{"compound": "Co3Rh", "space_group": "Pm-3m, no. 221", "method": "MACE-MPA-0 (machine-learned potential)", "Voigt–Reuss–Hill shear modulus [GPa]": 105.9, "Young's modulus (Voigt–Reuss–Hill average) [GPa]": 268.4, "C11 [GPa]": 289.8, "C12 [GPa]": 144.2, "C44 [GPa]": 136.0, "Poisson's ratio (Voigt–Reuss–Hill average)": 0.268}